Computed values

Crystal, Space group, Case, Method, Surface energy [J/m2]
Hf2TiC3, I4/mmm, "(110) surface, 11.3 Å film", DFT-PBEsol, 1.85